rhombohedral YOF, B on the O site | r2SCAN (remark: this charge state isn't settled) | distance from the B atom to its nearest neighbour, Y (charge -3): 2.23 Å | displacement of the B atom from the lattice site (charge -3): 0.05 Å